First-principles data

Crystal & System & Method & Remark & Apparent barrier (transition state vs. separated reactants) [eV] & Activation energy E$_a$ referenced to the adsorbed state [eV] \\
\hline
a-SiO$_2$ (4.1 OH/nm²) & reaction O-H* + Hf(OtBu)4 → O-Hf(OtBu)3* + tBuOH (Hf(OtBu)4 = tetrakis(tert-butoxo)hafnium) at a full inhibitor layer of acetic acid (bound by AcOH + OH* → C2H3O2* + H2O; 3.4 per nm²), less one molecule per cell,, cell footprint 1.45 nm² & r2SCAN+rVV10 & not checked against measurements; an unconfirmed saddle; one patch of a glass that a learned potential made; the slab has a lower form & -0.86 & 0.27 \\